Computed values

When O_i defect in amorphous In-Ga-Zn oxide, cation ratio In:Ga:Zn = 3:2:1 (at a site where it rests at charge 0 as a peroxide ion, with O bonded to Zn at 2.10 Å, In at 2.13 Å, In at 2.37 Å, and O bonded to Ga at 2.08 Å, In at 2.27 Å, In at 2.58 Å) is calculated with HSE06 (remark: a learned potential made the glass; not checked against measurements, and a related check on crystals missed; one site in one model), the ε(0/2−) − E_v is 1.45 eV.